Formula, Case, Theory, ²⁷Al nuclear quadrupole coupling constant (NQCC) [MHz], ∫(ρ↑ − ρ↓) dV over the atom's Voronoi cell [electrons]
2H-AlN, "Zr–Zr defect pair (Zr_{Al}–Zr_{Al}), charge +1, spin 1/2, about Cs symmetry, nucleus: Al with 4 N at 1.85 to 1.90 Å, 3.25 Å from the atom with the most spin", DD-PBE0 on HSE06 geometries, -3.63, 0.006
sapphire (Al2O3), "Zr–Hf defect pair (Zr_{Al}–Hf_{Al}), charge +1, spin 1/2, about C3 symmetry, nucleus: Al with 6 O at 1.83 to 2.01 Å, 3.49 Å from the atom with the most spin, mean of 3 alike", r²SCAN on HSE06 geometries, -3.82, 0.001